Calculations on Nb_Ga in wurtzite GaN (charge +1, 1 unpaired electron, no free-carrier scattering, 1e20 defects/cm³) with PBEsol (partly with r2SCAN force constants) + T-matrix and Boltzmann transport (remark: the same calculation in r2SCAN missed its lab check on dopants that give free carriers; the defect's scattering is probably a little low; leaves out scattering by the defect's spin or reorientation; from a small supercell, whose images affect the defect strongly; sensitive to a small gap between the defect's levels) yield a 300 K lattice thermal conductivity k_⊥c of 106 W m-1 K-1 and a lattice thermal conductivity along the c axis at 300 K of 99.4 W m-1 K-1.
Calculations on the reaction Si2H6* → SiH3SiH2* + H* on Si-terminated CoSi2(111) precovered with 1.3 iPr-amd per nm² (1.49 nm² cell, iPr-amd: N,N'-diisopropylacetamidinate) with r2SCAN+rVV10//rev-vdW-DF2 (remark: not checked against measurements) yield a reaction energy relative to isolated adsorbed species, without coadsorbate interactions of -1.35 eV.
Calculations on a F_O-Al_Hf pair in ordered Hf0.5Zr0.5O2 (Pc, #7) (polar orthorhombic phase, Hf and Zr in alternate (001) planes, charge -2, on the O site with 2 Hf at 2.04 to 2.13 Å and 1 Zr at 2.17 Å) with r²SCAN (remark: such values missed their lab check, which had only other elements; the frozen core may make Hf's shifts 10 to 20% too large) yield an initial-state Hf 4f core-level shift ΔE_B with respect to the perfect crystal for the atom at 3.1 Å from the defect centre of -0.01 eV, an initial-state Hf 4f core-level shift ΔE_B with respect to the perfect crystal for the atom at 3.8 Å from the defect centre of -0.42 eV and an initial-state Hf 4f core-level shift ΔE_B with respect to the perfect crystal for the atom at 5.6 Å from the defect centre of -0.60 eV.
With LAK ΔSCF on r2SCAN geometries, we obtain for an In atom (with a share of the trapped electrons; neighbours O at 2.10, 2.13, 2.26 and 2.47 Å; nearest metal In at 2.75 Å; 2.95 Å from the defect) at interstitial H (charge -1; as a hydroxyl; nearest metals Zn at 2.3 Å, Zn at 2.4 Å, In at 3.0 Å, Ga at 3.0 Å and In at 3.0 Å) in amorphous InGaZnO4 (cooled at 270 K/ps) (remark: not checked against measurements; a learned potential made the glass; metals trap two of the electrons, and in HSE06 such forms are almost never as stable as charge +1; without the cell's charged background, about 0.2 eV higher per unit of positive charge) a core-electron binding energy shift ΔCEBE of In 3d from the In mean in the defect-free film of -0.41 eV.
Calculations on an O atom (bonded to 2 In and 1 Ga; 2.74 Å from the defect) at an O vacancy holding two H (charge 0; as two H on metals; the missing O was bonded to 1 In and 2 Ga; nearest metals Ga at 1.9 Å, Ga at 2.0 Å, In at 2.5 Å, In at 3.1 Å and In at 3.3 Å) in amorphous In-Ga oxide (In:Ga = 2:1) with r²SCAN (remark: not checked against measurements; a learned potential made the glass; with the core hole its sign may differ) yield an O 1s BE shift (initial state only) vs. mean O BE of the defect-free film of -0.14 eV and an O 1s binding energy shift in the initial-state approximation, relative to the same atom without the defect of -0.08 eV.
Calculations on a free-standing (0001) film of 7 cation layers cut from wurtzite (P63mc) GaN (2×2 cell, with 3 × (OH⁻ added on the positive face and H⁺ added on the negative face), doped with 1 In for Ga per 35 Å² cell, dopants in the outermost cation layer at the polarization's positive face) with r2SCAN+rVV10 (remark: not checked against measurements; sensitive to the arrangement of H) yield a vacuum-level offset of the doped film minus that of the undoped film (positively polarized surface relative to negatively polarized surface) of 0.11 eV.
With HISS, we obtain for O interstitial near SiO2 on both polar faces of GaN (0.1 Å into the GaN from interface 1, the Ga face, (0001), of GaN against SiO2, bonded to 2 Si at charge 0, bonded to 2 Ga at charge -2, Fermi level at the VBM of GaN, against O2 molecules) (remark: one site in one model; the defect moves or rebonds away from this site; not checked against measurements) an E_form(q = 0) of 0.00 eV.
Calculations on the gas-phase reaction MoH2Cp2 + cyclo[NHSiH2NHSiH2] → MoH(cyclo[NSiH2NHSiH2])Cp2 + H2 (second reactant: a molecular model of a silazane ring of two Si; surface modeled: silicon nitride) with ωB97M-V//ωB97X-D3(BJ) (remark: not checked against measurements; a structure keeps a stray imaginary mode) yield a ΔH‡(298 K) relative to separated reactants on the singlet surface of 236.8 kJ mol⁻¹.
Calculations on the etch step (*N)3Si(OH) + H2O(g) → (*N)2Si(OH)2 + *NH (H2O breaking the Si-N back bond, with a neighbouring group of the surface as the proton's relay) on β-Si3N4(10-10) with NH2 and NH coverages of 4.5 and 4.5 nm⁻² (1.32 nm² cell) with transition-state theory on HSE06-D3(BJ)//r2SCAN+rVV10 (remark: r2SCAN+rVV10 missed its lab check on barriers) yield a log₁₀ of the barrier-crossing rate (s⁻¹ per free site) from the gas phase at 25 °C and 1 Torr of -37.6, a log₁₀ of the barrier-crossing rate (s⁻¹ per free site) from the gas phase at 250 °C and 1 Torr of -20.8, a log₁₀ of the barrier-crossing rate (s⁻¹ per free site) from the gas phase at 600 °C and 1 Torr of -11.8, a log10 of the rate constant in s⁻¹ for reaction from the adsorbed state at 25 °C of -36.5, a log10 of the rate constant in s⁻¹ for reaction from the adsorbed state at 250 °C of -15.8 and a log10 of the rate constant in s⁻¹ for reaction from the adsorbed state at 600 °C of -4.8.
Calculations on the reaction O-Ga(NMe2)2* + NH3 → O-Ga(NH2)(NMe2)* + HNMe2 (co-reactant's ligand exchange; following O-H* + Ga(NMe2)3 → O-Ga(NMe2)2* + HNMe2; the grafted Ga is bonded to one O and one OH of the surface) on α-cristobalite SiO2(101) slab with 4.9 single Si–OH groups per square nanometer of surface (1.63 nm² cell) with rev-vdW-DF2//r2SCAN+rVV10 (remark: r2SCAN+rVV10 missed its lab check on barriers; a barrierless path may exist; a higher saddle may lie on the way; the path ends above the lowest product, and the step's own rise may be far lower; the saddle covers only a later part of the step) yield a maximum rise in energy from any state to a later one on the full reaction and desorption profile of 1.34 eV.
With r²SCAN, we obtain for Ti_Al in ordered Ga0.75Al0.25P (P-43m, #215) (an ordered alloy) a titanium Bader net charge at a total defect charge of +1 of 1.65 e, a titanium Bader net charge at a total defect charge of 0 of 1.53 e and a titanium Bader net charge at a total defect charge of -1 of 1.36 e.
With r2SCAN+rVV10, we obtain for initially bare Rh(100), after adsorbing 10.5 S per nm² (1.15 nm² cell) (remark: a rebuilt layer, which a real surface needn't reach; its electronic state is in doubt; r2SCAN+rVV10's magnetism here may be an artefact) a mean net atomic charge (Bader) before modification, surface Rh that gains 2 added S neighbours of -0.02 e, a post-modification mean Bader charge of surface Rh bound to 2 added S of 0.15 e, a mean d(Rh–Rh) of intact back bonds, pre-modification, surface Rh receiving 2 added S of 2.657 angstrom and a mean bond distance from surface Rh carrying 2 added S to its back-bonded Rh neighbours, intact bonds, after modification of 2.730 angstrom.
With optB88-vdW//rev-vdW-DF2, we obtain for CHOH adsorbed on the (100) facet of NiAl with Al as the terminating layer (remark: the same calculation in rev-vdW-DF2 missed its lab check) a formation energy E_f with respect to gaseous CH4, H2O and H2 of 0.70 eV.
Calculations on a single Rh adatom on the Ag(100) surface with transition-state theory on RPBE with r2SCAN+rVV10's prefactor (remark: the same calculation in r2SCAN+rVV10 missed its lab check on barriers; the prefactor is assumed, and may be tenfold off) yield an exchange frequency per pathway with a surface atom at 25 °C of 500000 s⁻¹, an exchange frequency per pathway with a surface atom at 100 °C of 1.2e+07 s⁻¹, an exchange frequency per pathway with a surface atom at 250 °C of 4.2e+08 s⁻¹ and an exchange frequency per pathway with a surface atom at 400 °C of 3.1e+09 s⁻¹.
With ωB97M-V/SMD//B3LYP-D4, we obtain for silicon–silicon bond cleavage of SiH2–SiH2 in ring SiH2(SiH2)5 by F⁻ in water, modelling amorphous silicon (3 further explicit waters, etchant at 1 mol/L, associative path) (remark: this method missed its lab check) a gas-phase electronic contribution to ΔG‡ at 25 °C of -50.0 kJ mol⁻¹, a continuum solvation contribution to the Gibbs energy of activation at 25 °C of 84.8 kJ mol⁻¹, a ΔZPE term of the free-energy barrier ΔG‡ at 25 °C of -1.6 kJ mol⁻¹, a thermal enthalpy contribution to the Gibbs free energy of activation at 25 °C of -2.5 kJ mol⁻¹ and an entropic barrier −TΔS‡ at 25 °C of 61.7 kJ mol⁻¹.
Calculations on Ta_Al in Al7BN8 (Cm, #8) (an ordered alloy, on the 4b site with 4 N neighbours at a mean 1.90 Å) with r²SCAN (remark: this charge state isn't settled) yield a shortest Ta–N bond length, q = -2 of 2.04 angstrom and a displacement of Ta from the lattice site in charge state -2 of 0.20 angstrom.
Calculations on a Sc_Si-P_Si pair in 4H-SiC (4H polytype, charge 0, C1 symmetry, atom: the defect's P, with 4 C as neighbours) with r²SCAN yield a highest local vibrational mode (LVM) frequency with only this atom allowed to move of 557 cm^-1, an Einstein wavenumber along the intermediate principal axis (all other atoms fixed) of 508 cm^-1 and an Einstein-oscillator wavenumber ν̃_E for one atom vibrating along its axis of smallest force constant in an otherwise rigid lattice of 500 cm^-1.
Calculations on a Cl atom (bonded to N of the surface) of reacted Cl2 (split into Cl (on Hf) and Cl (on N)) on aminated m-HfO2(001) surface with bridging NH2 and bridging OH coverages of 3.8 and 3.8 nm⁻², respectively (coverage 0.95 per nm²) with r2SCAN+rVV10 (remark: the surface is metastable, as it has a lower form; other products may be lower) yield a Cl–N(surf) bond length of 1.74 angstrom and a perpendicular height above the outermost heavy atom of the adsorbate-free substrate of 1.6 angstrom.
Calculations on the reaction Ru(cymene)(chd)(g) + 5 CH3CH2OH(g) → Ru(s) + 5 CH3CHO(g) + 8 C2H4(g) (chd: 1,3-cyclohexadiene, cymene: p-cymene) with optB88-vdW//rev-vdW-DF2 (remark: this method missed its lab check, putting depositions too far uphill) yield a ΔE_el for the reaction of 6.89 eV, a free energy of reaction, ΔG_r, at 200 °C and a partial pressure of 1 bar for each gas of 0.09 eV, a free energy of reaction, ΔG_r, at 300 °C and a partial pressure of 1 bar for each gas of -1.13 eV and a free energy of reaction, ΔG_r, at 400 °C and a partial pressure of 1 bar for each gas of -2.34 eV.
Calculations on adsorbed RuO4 on Si(110):H with every surface Si site bearing one H (coverage 0.80 per nm², intact) with r2SCAN+rVV10 (remark: at best metastable, as a reacted form is lower in r2SCAN+rVV10; a bond of the surface opens) yield a net Bader charge of the adsorbate of -1.70 e and a vacuum energy level shift on adsorption of 0.49 eV.
With harmonic transition-state theory on r2SCAN+rVV10//rev-vdW-DF2, we obtain for the reaction CH3CH(CH3)NCHCHNC(CH3)CH3* → CH3CH(CH3)NCHCHNC(CH2)CH3* + H* on Ni/Si-terminated NiSi(010) (axes b < a < c) (remark: the same calculation in rev-vdW-DF2 missed its lab check on barriers) a base-10 logarithm of the forward reaction rate constant in s⁻¹ at 200 °C of 4.6, a base-10 logarithm of the forward reaction rate constant in s⁻¹ at 300 °C of 6.1, a base-10 logarithm of the forward reaction rate constant in s⁻¹ at 400 °C of 7.1 and a lg(k_rev/s⁻¹) at 300 °C, site-normalised, unit coverages of 2.2.
Calculations on the gas-phase reaction Ru(cyclo[CHCHCHCHN])(EtCp) + Si(NH2)4 → Ru(cyclo[CHCHCHCHN])(NH2) + Si(NH2)3(cyclo[C(CH2CH3)CHCHCHCH]) (second reactant: a molecular model of an amino group; surface modeled: silicon nitride) with ωB97X-D3(BJ) yield a ΔS of reaction at 1 bar and 298 K of 44.5 J/(mol K) and a vibrational zero-point term in Δ_rH of -8.8 kJ mol⁻¹.
Calculations on Mn_i in diamond-cubic Ge (at the measured lattice, charge +1, spin 2, about C3v symmetry, nucleus: Ge with 4 Ge at 2.45 to 2.53 Å and 1 Mn at 2.46 Å, 2.46 Å from the atom with the most spin) with HSE06 (remark: the isotropic part lacks core polarization) yield an a_iso(⁷³Ge) of 8.96 MHz and an anisotropic ⁷³Ge hyperfine coupling constant b (A∥ = a + 2b) of 0.90 MHz.
Calculations on a Zr_In-N_O pair in bixbyite In2O3 (Ia-3, #206) (in its lowest form at each charge) with DD-r2SCAN (remark: the pair may not be bound; not checked against measurements) yield a relaxation volume of the defect with charge +2, electron chemical potential at the VBM of 4.4 Å^3, a V_rel (q = +2, E_F = CBM) of 15.8 Å^3, a (dE_f/dε_∥)_min over orientations, (001) biaxial strain, tension positive, q = +2, E_F = E_VBM of -115 meV/%, a maximum dE_f/dε over defect orientations for biaxial tensile strain in the (001) plane, q = +2, E_F at the VBM of 37 meV/%, a strain derivative of the defect formation energy for uniaxial stress along [110] (tensile strain positive), charge state +2, E_F at the VBM, minimum over defect orientations of -50 meV/% and a maximum strain derivative of the defect formation energy over orientations, uniaxial tension along [110], charge state +2, Fermi level at the VBM of 39 meV/%.
Calculations on α-Ga2O3 (R-3c) with 1.56 at.% of the Ga sublattice occupied by W (6.5×10^20 cm^-3) (periodic array of neutral dopants, at the undoped r2SCAN lattice, no spin-orbit coupling) with LAK on r2SCAN geometries (remark: not checked against measurements) yield a theoretical average majority-spin in-gap impurity band energy relative to the VBM of 3.58 eV, a theoretical bottom of the majority-spin impurity band in the band gap, measured from the valence band maximum of 3.54 eV, a theoretical E_top − E_VBM of the majority-spin in-gap impurity band of 3.66 eV, an occupation of the spin-up (majority) impurity band in the bandgap of 100 %, a dopant (W) contribution to the spin-majority defect band in the gap of 79 % and a contribution of the atoms neighboring W to the majority-spin in-gap impurity band of 12 %.
Calculations on one H2O molecule in amorphous LaAlO3 network (at one cell's lowest site, centred 2.26 Å from the nearest atom of the undisturbed glass, closest contact H to O 1.44 Å) with r2SCAN on r2SCAN+rVV10 geometries (remark: not checked against measurements; a learned potential made the glass; for the intact gas, which may also react with the glass; a lower site may be missing) yield an energy of solution from the gas phase (negative if energetically favourable) of -0.44 eV.
Calculations on initially clean GaAs(110) with 2.2 adsorbed HCl molecules per nm² (1.35 nm² cell) with r2SCAN+rVV10 yield a mean net atomic charge (Bader) of added H with 1 As neighbors of -0.16 e and a d(H-As), mean for added H bonded to 1 As of 1.505 angstrom.
Calculations on P bound to the C vacancy in AlTi2C (P6_3/mmc, #194) (P next to 6 Ti, including the vacancy's formation, P taken from PH3 with release of H2, removed C referred to the pure element) with r²SCAN (remark: not checked against measurements) yield a solution energy E_sol excluding zero-point energy of 1.19 eV and a solution energy E_sol including zero-point energy of 1.03 eV.
With PBEsol ΔSCF on HSE06 geometries, we obtain for a Si atom (bonded to 1 H at 1.44 Å and 3 O at 1.60 to 1.64 Å; bonded to the added H; 3.0 Å into the amorphous SiO2 from the interface) at interstitial H (charge -1; 2.5 Å into the amorphous SiO2 from the interface) in a stack of amorphous ZrO2 on an amorphous SiO2 substrate (remark: atoms' shifts narrowly missed their lab check; one small model of the interface; the frozen core made Si's shifts 12% too large in test molecules; not converged with the cell's size) a Si 2p CLS vs. mean BE inside defect-free a-SiO2 of -1.00 eV and a Si 2p core-level shift in the initial-state approximation, relative to the average for atoms inside the amorphous SiO2 in the absence of the defect of -0.83 eV.
With HSE06-D3(BJ) on r2SCAN+rVV10 geometries, we obtain for a bilayer of WSiGeN4 (N-Ge-N-W-N-Si-N from the bottom) on MoSi2N4 in AbBcBbA AbBcBbA stacking (sites lettered from the bottom, anions in capitals, strained to a common lattice) (remark: not checked against measurements; sensitive to the layer spacing, which this method didn't relax) an energy relative to AbBcBbA BcCaCcB stacking of 96.51 meV per unit cell.
With r2SCAN+rVV10, we obtain for the SiH3(NiPr2) + bare rutile SnO2(110) system (coverage 0.78 per nm², reacted: split into SiC6H16N (on O) and H (on O), 1 Si-H bond opened) (remark: not checked against measurements; electrons probably enter the slab's conduction band, so it's sensitive to the cell and method; depends on the slab's thickness; other products may be lower) an adsorption energy of the reacted state relative to the gas-phase molecule (negative if exothermic) of -3.82 eV.
With PBEsol on r2SCAN geometries, we obtain for amorphous HfAl2O5 with one added W atom (charge +1, Fermi level at mid-gap, mean over cells' lowest sites) (remark: not checked against measurements; a learned potential made the glass; the glass settled further in some cells) an incorporation energy with respect to bulk W of 4.07 eV and an E_sol vs. isolated W atom of -5.08 eV.